Compound & Space group & Theory & Volume [Å3/atom] \\
\hline
Hf2ZrGe2 & P4/mbm & r²SCAN & 19 \\